Computed values

crystal, functional, remark, thermodynamic threshold energy at 0 K [eV]
gas-phase dissociative electron attachment e⁻ + ScEtCl2 → ScEtCl + Cl⁻, r²SCAN-D4//ωB97X-D3(BJ), not checked against measurements, 1.85
gas-phase dissociative ionization e⁻ + ZnCl2(SMe2) → ZnCl2⁺ + Me2S + 2 e⁻, r²SCAN-D4//ωB97X-D3(BJ), not checked against measurements, 12.08
the gas-phase dissociative ionization e⁻ + MoCpF → MoF⁺ + Cp + 2 e⁻, CCSD(T)//ωB97X-D3(BJ), not checked against measurements; some of this molecule's thresholds have a large triples correction, 12.18
the gas-phase dissociative electron attachment e⁻ + RuCp → Ru⁻ + Cp, CCSD(T)//ωB97X-D3(BJ), not checked against measurements; some of this molecule's thresholds have a large triples correction; an atom's spin-orbit lowering may be too small, 2.38